Task: estimate the LDA on r2SCAN+rVV10 geometries result for a free-standing (-101) film of 8 cation layers cut from monoclinic (P21/c) Hf0.5Zr0.5O2 (Hf and Zr in alternate planes, in-plane lattice relaxed, with areas as cut, bare) (remark: not checked against measurements).
Answer: surface energy γ (mean of both faces) 1.55 J m⁻², ΔE_tot w.r.t. the bulk P21/c phase 423.0 meV per cation and magnitude of the vacuum-level step across the film 0.00 eV

Task: estimate the r2SCAN+rVV10 result for a free-standing (100) film of 3 cation layers cut from polar orthorhombic (Pmn21) HfO2 (indexed on a 3.4 × 5.1 × 3.8 Å cell, bare) (remark: not checked against measurements; it may have no barrier to the lower form; only metastable).
Answer: surface energy γ (mean of both faces) 2.37 J m⁻², ΔE_tot w.r.t. the bulk P21/c phase 2022.3 meV per cation, E − E_min (E_min: lowest energy found for this film) 272 meV per cation and magnitude of the vacuum-level step across the film 0.00 eV